Mg₂TlSn₂As₅(011̄) surface [#1] by r²SCAN (remark: perhaps lowered by a distortion) => specific surface energy 0.62 J m⁻²
GaBO3 [P6322], neutral O vacancy by HSE06 => total magnetic moment difference (cell with one vacancy minus perfect cell) 0.00 μB
ZrW2O8 [P-1], (001) surface by HSE06, as a correction to r²SCAN+rVV10 => HSE06-calculated ionization energy (IE) 9.77 eV, depth of the HSE06 conduction band minimum below the vacuum level 7.22 eV
Sm4Cd2PdPtO12 [R3] by r²SCAN => atomic volume 13.5 Å³/atom
CsK₂B₆O₁₀Br(010) surface [#8] by r²SCAN => specific surface energy 1.04 J m⁻²
double perovskite tricalcium tungstate by r²SCAN => self-trapping energy for holes 0.89 eV, separation between the STH level and the top of the valence band 2.25 eV
LaCuSb(101̄2) surface [#194] by r²SCAN => work function 3.24 eV
Ru2O2F5 [P-1] by r²SCAN => K0 24 GPa
rhodium vanadate [#63] by r²SCAN (remark: no self-trapped carrier was found) => self-trapping energy EST for electrons 0.00 eV
Be₂V₂O₇ [#2] by HSE06 => calculated lowest direct bandgap 2.93 eV
Sr₃B₂N₄(211) surface [#221] by r²SCAN+rVV10 (remark: perhaps lowered by a distortion) => specific surface energy 1.18 J m⁻²
Mo₂Re₃O₂N₈H₅ [#8] by r²SCAN+rVV10 => atomic volume 9.1 Å³/atom